Calculated properties

r2SCAN+U ΔSCF, scaled to measurement run on KLiSi2O5 in P2_1 finished: estimated lowest Eu²⁺ 4f→5d absorption energy = 3.20 eV
r2SCAN+U ΔSCF, scaled to measurement run on CaCN2 in R-3m finished: estimated lowest Eu²⁺ 4f→5d absorption energy = 2.49 eV
r2SCAN+U ΔSCF, scaled to measurement run on Rb6Ba3P4S16 in P-42m, site: Ba1 finished: estimated lowest Eu²⁺ 4f→5d absorption energy = 2.85 eV
r2SCAN+U ΔSCF, scaled to measurement run on NaBaThF7 in P2_1/m finished: estimated lowest Eu²⁺ 4f→5d absorption energy = 3.44 eV
r2SCAN+U ΔSCF, scaled to measurement run on hieratite (potassium hexafluorosilicate) finished: estimated lowest Eu²⁺ 4f→5d absorption energy = 3.90 eV
r2SCAN+U ΔSCF estimate, scaled to measurement run on RbKSi2H6 in Pm finished: estimated lowest Eu²⁺ 4f→5d absorption energy = 2.90 eV
r2SCAN+U ΔSCF, scaled to measurement run on KAlF4 (potassium tetrafluoroaluminate) in P4/mbm finished: estimated lowest Eu²⁺ 4f→5d absorption energy = 3.32 eV
r2SCAN+U ΔSCF, scaled to measurement run on SrAlH4Cl in P3m1 finished: estimated lowest Eu²⁺ 4f→5d absorption energy = 3.29 eV
r2SCAN+U ΔSCF, scaled to measurement run on K4NaAlO4 in I222 finished: estimated lowest Eu²⁺ 4f→5d absorption energy = 1.49 eV
r2SCAN+U ΔSCF, scaled to measurement run on SrAl2S4 in Cccm finished: estimated lowest Eu²⁺ 4f→5d absorption energy = 2.82 eV
r2SCAN+U ΔSCF, scaled to measurement run on KBF4 (potassium tetrafluoroborate) in P2_1/m finished: estimated lowest Eu²⁺ 4f→5d absorption energy = 3.91 eV
r2SCAN+U ΔSCF, scaled to measurement run on K2NaAlO3 in C2/m finished: estimated lowest Eu²⁺ 4f→5d absorption energy = 2.20 eV
r2SCAN+U ΔSCF, scaled to measurement run on beta-strontium bromide finished: estimated lowest Eu²⁺ 4f→5d absorption energy = 3.11 eV
r2SCAN+U ΔSCF, scaled to measurement run on calcium magnesium orthosilicate olivine finished: estimated lowest Eu²⁺ 4f→5d absorption energy = 2.46 eV
r2SCAN+U ΔSCF, scaled to measurement run on BaCaSiS4 in Pnma finished: estimated lowest Eu²⁺ 4f→5d absorption energy = 2.74 eV
r2SCAN+U ΔSCF, scaled to measurement run on Ba2H3(BH4) in P3m1 finished: estimated lowest Eu²⁺ 4f→5d absorption energy = 2.79 eV